Calculated properties

[BEEF-vdW] tetragonal Al5CuNi4 in P4/mmm, (1 1 0) surface, 8.2 Å film: workfunction = 4.89 eV
[DFT-LDA] tetragonal Ag2Al2La in I4/mmm: DOS within ~0.4 eV of EF = 0.654 states/eV per atom
[DFT-LDA] Ag2CuIn4 in C2/m, (001) surface, 16.2 Å film: calculated energy gap = 0.00 eV
[DFT (PBEsol)] MgMnP in P4/nmm, (100) surface, 7.4 Å film: magnetization M = 0.56 μB/atom